Simulation summary

r2SCAN+rVV10 gives P-6m2 NbN(10-10) on Fd-3m MgAl2O4(100) (remark: this method failed a lab check: work of separation) a work per unit area to separate the interface into two free surfaces of 1.04 J/m².

r2SCAN+rVV10 predicts that monolayer PtSe2 on RhTe2 has a W_ad (unrelaxed) of 0.386 J/m², an interfacial separation d_int of 3.079 Å, a contact work function of 5.175 eV and a vacuum level (VL) shift due to the added sheet of -0.240 eV.

r2SCAN with HSE06 band edges gives a Pt₃Sn/BP (110) Schottky contact (remark: this method failed its lab check) an electron Schottky barrier of 0.93 eV and a hole Schottky barrier of 1.02 eV.

r2SCAN+rVV10 gives Pm-3m LaCd(110) on Cmce P(010) a closest atomic contact across the interface of 2.87 Å and an interface dipole (ID) of -1.20 eV.

r2SCAN+rVV10 predicts that Fm-3m YSb(100) on P-4m2 InGaSb2(001) [zincblende (100)] (remark: this method failed a lab check: work of separation) has a work per unit area to separate the interface into two free surfaces of 1.09 J/m².

r2SCAN+rVV10 with HSE06 band edges gives orthorhombic Y₃Ge₅ (011)/chalcopyrite MgGeAs₂ (100) (remark: this method failed a lab check: a barrier's change between two metals on one substrate) an electron Schottky barrier of 1.09 eV and a hole Schottky barrier of 0.42 eV.

r2SCAN+rVV10 gives the PdTe₂/1L ZrNCl junction a W_ad (unrelaxed) of 0.214 J/m², an interfacial separation d_int of 3.538 Å, a contact work function of 4.788 eV and a vacuum level (VL) shift due to the added sheet of 0.017 eV.

r2SCAN+rVV10 with HSE06 band edges gives P43212 ZnP2(001) on P212121 ZnO2H2(101) a valence band offset ΔE_v (positive if lower in ZnO₂H₂) of 2.75 eV and a conduction band offset ΔE_c (positive if lower in ZnO₂H₂) of -0.05 eV.

r2SCAN+rVV10 predicts that I-42d MgGeP2(100) on I-42d CuBSe2(101) has a work per unit area to separate the interface into two free surfaces of 0.92 J/m², a closest atomic contact across the interface of 2.17 Å and an interface dipole (ID) of 0.47 eV.

r2SCAN+rVV10 gives the α-Ge₃N₄ (101̄0)/cubic GaAs (110) interface a work per unit area to separate the interface into two free surfaces of 1.68 J/m², a closest atomic contact across the interface of 1.86 Å and an interface dipole (ID) of 0.29 eV.

DFT-r2SCAN predicts that a-HfO₂ covered by crystalline Mo₃ZrN₄, with 7 interfacial O atoms per nm² (remark: a learned potential made the glass) has an electrode work function (WF) after interface cleavage of 5.024 eV.

r2SCAN+rVV10 gives the rock-salt TbAs (100)/rhombohedral Bi₂Se₃ (0001) interface (remark: this method failed a lab check: work of separation) a work per unit area to separate the interface into two free surfaces of 0.47 J/m².